{"compound": "In₅PAs₄", "space_group": "I-4", "system": "(001) in-plane biaxial strain of +1%", "method": "SevenNet-0 (machine-learned potential)", "remark": "without LO-TO splitting", "highest optical phonon frequency at Γ [cm^-1]": 279}
{"compound": "Hg₂Mn₃O₅", "space_group": "I4/mmm", "method": "MACE-MPA-0 (machine-learned potential)", "c11 [GPa]": 129.1, "c12 [GPa]": 23.89, "c13 [GPa]": 12.58, "c33 [GPa]": 35.66, "c44 [GPa]": 13.73}
{"compound": "Al₄Se₃S", "space_group": "P3m1", "system": "using the Ga₄Se₃S cell parameters", "method": "rev-vdW-DF2", "electron effective mass m* [m_0]": 0.45}
{"compound": "CSi₇", "space_group": "P3m1", "method": "WC", "formation enthalpy [eV per atom]": 0.24}
{"compound": "GaAl₂P₃", "space_group": "P3m1", "method": "DFT-PBEsol", "static dielectric constant ε0": 11.2}
{"compound": "PbSnSeTe", "space_group": "R3m", "method": "DFT-PBE", "average volume per atom [A^3/atom]": 32.0}
{"compound": "CuInPI", "space_group": "I212121", "system": "-3% biaxial strain in the (100) plane", "method": "DFT (LDA)", "average volume per atom [A^3/atom]": 25.3}
{"compound": "InPbS2", "space_group": "P4/mmm", "method": "AM05", "density of states within about 0.2 eV of the Fermi energy [states/eV per atom]": 0.290, "mean Fermi velocity ⟨vF⟩ [10⁵ m/s]": 6.238}
{"compound": "Ta3NbO10", "space_group": "Pm", "method": "BLYP", "remark": "doubtful: it includes the strain energy of another functional's geometry", "formation enthalpy [eV per atom]": -2.98}
{"compound": "Si7C3", "space_group": "R3m", "system": "+1.5% biaxial strain in the (0001) plane", "method": "PET-OMAD-S (machine-learned potential)", "elastic strain energy [meV/atom]": 2.814, "average of the two in-plane principal stresses (tension taken as positive) [GPa]": 2.447}
{"compound": "B2 NiAl", "method": "WC", "density of states within about 0.2 eV of the Fermi energy [states/eV per atom]": 0.412, "mean Fermi velocity ⟨vF⟩ [10⁵ m/s]": 7.370}
{"compound": "Pt₁₀Tl₂AsP", "space_group": "Pmmm", "method": "DFT-PBEsol", "incompressibility [GPa]": 219}
{"compound": "LiCaGaP2", "space_group": "I-4m2", "method": "PET-OMat-S (machine-learned potential)", "formation enthalpy [eV per atom]": -0.72}
{"compound": "Cs₂CuInBr₆", "space_group": "I4/mmm", "system": "(110) in-plane biaxial strain of +0.75%", "method": "DFT-PBE", "strain along the (110) plane normal [%]": -0.511}
{"compound": "La5Si5I3", "space_group": "C2/m", "system": "-1% biaxial strain in the (001) plane", "method": "DFT-PBEsol", "d_max from Si to its first coordination shell [Å]": 2.448, "strain along the (001) plane normal [%]": 0.930}
{"compound": "TaMo₃As₄", "space_group": "P-6m2", "system": "under uniaxial strain of +2% in the [0001] direction", "method": "MS2", "density of states within about 0.2 eV of the Fermi energy [states/eV per atom]": 0.359}
{"compound": "ZrPtP2I2", "space_group": "Pm", "method": "r²SCAN+rVV10", "remark": "doubtful: the gap is so narrow that the bands may be crossed or inverted", "computed minimum direct energy gap [eV]": 0.239}
{"compound": "GaN", "space_group": "P63/mmc", "method": "HSE06@PBE", "computed band-gap energy [eV]": 2.30, "expt.": "GaN (hexagonal (C6v)): band gap 3.5 eV (single crystal, direct)"}
{"compound": "TlGeI₃", "space_group": "P2₁/m", "method": "DFT-PBE", "theoretical density [g/cm³]": 5.175, "mean NN distance [Å]": 2.970, "unit-cell parameter a [Å]": 6.187, "lattice constant b [Å]": 8.584, "unit cell dimension c [Å]": 8.459, "lattice angle β of the conventional cell [°]": 110.0}
{"compound": "NaTiNBr", "space_group": "R3m", "method": "AM05", "net magnetic moment μ [μ_B/atom]": 0.24}
{"compound": "WMo₃N₂", "space_group": "Imm2", "method": "DFT (LDA)", "density of states within about 0.2 eV of the Fermi energy [states/eV per atom]": 0.542}
{"compound": "GaAlNSb", "space_group": "P3m1", "method": "DFT-PBE", "remark": "doubtful", "mean Fermi velocity ⟨vF⟩ [10⁵ m/s]": 4.481}
{"compound": "BiSi₃", "space_group": "Im-3m", "system": "(001) in-plane biaxial strain of +2%", "method": "DFT-r2SCAN", "average volume per atom [A^3/atom]": 21.6}
{"compound": "GeCuPF", "space_group": "P4/mmm", "method": "DFT-PBE", "c13 [GPa]": 47.71, "c33 [GPa]": 290.9, "c44 [GPa]": 28.83, "polycrystalline Poisson's ratio ν (Hill average)": 0.261, "speed of sound (longitudinal, polycrystalline) [km s⁻¹]": 5.140, "transverse sound velocity vt of the polycrystalline aggregate [km s⁻¹]": 2.923}